Simulation summary

At the HSE06-D3(BJ)//r2SCAN+rVV10 with a ωB97M-V cluster correction level, the reaction H* + H* → H2(g) (recombinative desorption) at the two atoms of the upper terrace's last dimer (Si-H and Si-H) on H/Si(001)-(2×1) with rebonded SB-type steps (A = 4.73 nm² per surface cell) (remark: not checked against measurements; a bare dimer is flat rather than buckled in some state) shows a reaction energy (to the adsorbed products, before desorption) of 2.20 eV. At the hybrid DFT (HSE06) level, N on Ga's site in wurtzite GaN in P63mc (net spin 1 μB at charge +3 and 0 μB at charge +2) (remark: such barriers missed their lab check, and real ones can be far lower) shows a classical capture barrier from the configuration-coordinate curves (electron capture at charge +3) of 2.14 eV, a Marcus capture barrier (electron capture at charge +3) of 1.80 eV, a classical capture barrier from the configuration-coordinate curves (hole capture at charge +2) of 0.06 eV and a Marcus capture barrier (hole capture at charge +2) of 0.06 eV.